Simulation summary

* Ca4BiAs (I4mm), under an applied pressure of 1 GPa: GGA-PBEsol (remark: without LO-TO splitting) highest zone-center phonon 233 cm-1